DFT results

Within harmonic transition-state theory on r2SCAN+rVV10//rev-vdW-DF2, the elementary step NH$_{3}$* + Cl* ⟶ NH$_{2}$* + HCl* on Cl-precovered Mo(110) at 5.3 Cl per nm² (slab area 1.12 × 10⁻¹⁴ cm² per cell) (remark: the same calculation in rev-vdW-DF2 missed its lab check on clean surfaces' barriers; an adsorbed state may be short-lived) is found to have a log10 of the reverse rate coefficient in s⁻¹ per surface site at 300 °C, for unit coverages of the reacting species of 10.6. Within HSE06 on r2SCAN geometries, an O atom (bonded to 1 In, 2 Ga and 1 Zn; to 1 In, 1 Ga and 1 Zn without the defect; 2.67 Å from the defect) at an O vacancy holding one H (charge +1; as H on metal; the missing O was bonded to 1 In and 2 Zn; nearest metals Zn at 1.8 Å, In at 2.2 Å, Zn at 2.3 Å, In at 2.8 Å and Ga at 3.1 Å) in amorphous InGaZnO4 (cooled at 270 K/ps) (remark: such values missed their lab check; a learned potential made the glass; includes a lasting rearrangement of the glass) is found to have a ¹⁷O quadrupolar coupling constant C_Q of -3.97 MHz.